Zn2Li2Rb2Te3S (C2) | r²SCAN | mixing energy relative to RbLiZnTe2 and RbLiZnS2 in the I-4m2 structure 21.03 meV per atom
Rb2Li2Zn2TeS3 (C2) | rSCAN (remark: doubtful: it includes the strain energy of another functional's geometry) | mixing energy relative to RbLiZnTe2 and RbLiZnS2 in the I-4m2 structure 25.33 meV per atom